According to r²SCAN+rVV10, Sb-121 Mossbauer data on monoclinic MnSb<sub>2</sub>N<sub>4</sub>H<sub>8</sub>S<sub>4</sub> [C2/c, no. 15] has an isomer shift (IS) at the Sb site relative to InSb of -4.11 mm/s, a Mössbauer quadrupole coupling of antimony of 11.33 mm/s, a zz component of the Sb electric-field-gradient tensor in its principal axis system of -25.8 ×10²¹ V/m² and an electric field gradient asymmetry η at the antimony nucleus of 0.47.
According to r2SCAN, cubic Ba<sub>2</sub>IrPtZn<sub>6</sub> [Fm-3m, no. 225] has a Ba 5p orbital occupancy per atom of 6.0, a barium 5p band centre (filled states only, Fermi level at zero) of -14.25 eV, an Ir 5d orbital occupancy per atom of 8.7, an iridium 5d band centre (filled states only, Fermi level at zero) of -2.61 eV, a Pt 5d orbital occupancy per atom of 9.4 and a platinum 5d band centre (filled states only, Fermi level at zero) of -3.52 eV.